Calculated properties

Ge3MoN4 in Pmc21, no. 26; DFT-r2SCAN; total magnetic moment per atom 0.00 Bohr magnetons per atom
Mn4PtAl2B4O12 in I-42m, no. 121; r2SCAN+U; total magnetic moment per atom 0.00 Bohr magnetons per atom
Mn2Pd2H in Cmce; DFT-r2SCAN; total magnetic moment per atom 0.00 Bohr magnetons per atom
CoGaNbS4 in P21/m, no. 11; r2SCAN+rVV10; total magnetic moment per atom 0.00 Bohr magnetons per atom
sodium niobate in I4/m, no. 87; DFT-r2SCAN; total magnetic moment per atom 0.00 Bohr magnetons per atom
Cs2BaU2O7 in I4/mmm, no. 139; r2SCAN+U; total magnetic moment per atom 0.00 Bohr magnetons per atom
GeTaS4 in Amm2, no. 38; r2SCAN+rVV10; total magnetic moment per atom 0.00 Bohr magnetons per atom
NaCu(SO4)F in C2/c; DFT-r2SCAN; total magnetic moment per atom 0.00 Bohr magnetons per atom